Within DFT (PBEsol), neutral interstitial Ga in Mg2GaGe (P21/m, no. 11) (32-atom cell, μ_i = μ_i(pure element)) is found to have a ΔE_f of 1.08 eV.

A neutral Al-on-Ca antisite defect in CaPt4Al6 (P-6m2, no. 187) (66-atom cell, μ_i = μ_i(pure element)) was studied in BEEF-vdW (remark: doubtful: it includes the strain energy of another functional's geometry), where its ΔE_f equals 2.53 eV.

A neutral Zn vacancy (next to 3 Se and 1 Te) in Zn3Se2Te (C222) (24-atom cell, from the pure elements) was studied in optB88-vdW (remark: doubtful: it includes the strain energy of another functional's geometry), where its ΔE_f equals 2.62 eV.

A neutral vacancy on the Pt sublattice (site 3 of 3) in Sr2Pt4PdGa3 (P-4m2, no. 115) (30-atom cell, μ_i = μ_i(pure element)) was studied in PET-OMat-S (machine-learned potential), where its ΔE_f equals 0.88 eV.

A neutral In vacancy (site 2 of 2) in CaIn6Sn (P4/mmm) (32-atom cell, from the pure elements) was studied in DFT (PBEsol) (remark: doubtful), where its ΔE_f equals 0.70 eV.

A neutral vacancy on the Pd sublattice (site 1 of 4) in Ca2MnPd9 (P4/mmm, no. 123) (24-atom cell, μ_i = μ_i(pure element)) was studied in PET-OMat-S (machine-learned potential), where its ΔE_f equals 1.24 eV.

A neutral Cu vacancy (next to 9 Cu and 3 Si) in Cu5Si (P-62m) (36-atom cell, Si-rich) was studied in r2SCAN meta-GGA, where its ΔE_f equals 0.79 eV.

Within MACE-MPA-0 (machine-learned potential), a neutral vacancy on the Ti sublattice in Ti2MoAl (P4/mmm, no. 123) (32-atom cell, μ_i = μ_i(pure element)) is found to have a ΔE_f of 3.06 eV.

A neutral vacancy on the Sb sublattice (site 1 of 8) in InGa5Al2Sb8 (P1, no. 1) (32-atom cell, μ_i = μ_i(pure element)) was studied in SOGGA (remark: doubtful: it includes the strain energy of another functional's geometry), where its ΔE_f equals 2.76 eV.

Within r2SCAN+SOC, a neutral vacancy on the W sublattice (site 6 of 6) in ZrTaW14 (Cmmm, no. 65) (32-atom cell, μ_i = μ_i(pure element)) (remark: doubtful: it includes the strain energy of another functional's geometry) is found to have a ΔE_f of 3.70 eV.

Within MS0, a neutral vacancy on the Ca sublattice in Ca2MgGa3Al4 (P-4m2, no. 115) (30-atom cell, μ_i = μ_i(pure element)) (remark: doubtful: it includes the strain energy of another functional's geometry) is found to have a ΔE_f of 2.40 eV.

Within r2SCAN meta-GGA, a neutral Ga vacancy (site 2 of 2) in MgAg5Ga6 (C2/m) (36-atom cell, from the pure elements) (remark: doubtful) is found to have a ΔE_f of 0.25 eV.